According to r²SCAN+rVV10, MoF6 adsorbed on a full inhibitor layer of bis(dimethylamino)dimethylsilane (bound by SiMe2(NMe2)2 → SiC6H17N2* + ½ H2; 2.0 per nm²) on clean (110) surface of molybdenum (slab cell with a surface area of 1.54 nm²) (remark: the adsorbed precursor is ionized, so this holds only at about one per cell) has a closest approach of the molecule's F to any inhibitor H atom of 2.13 Å, a height of the precursor Mo atom above the topmost heavy atom of the undisturbed layer of 0.8 Å and a net Bader charge of the adsorbed molecule of -1.09 e.